compound; system; functional; average AIM (Bader) charge of Hf [e]; average AIM (Bader) charge of Zr [e]; average AIM (Bader) charge of O [e]; average AIM (Bader) charge of N [e]
antipolar orthorhombic Hf0.5Zr0.5O2 (Pbca) with 3.12% N substitution on the anion sublattice and 1.56% compensating vacancies on the O sublattice; clamped to the polar phase's (111) plane at -2% biaxial strain, in its own lowest orientation, one quasi-random Hf16Zr16O61N2 cell; r²SCAN+rVV10; 2.71; 2.67; -1.35; -1.71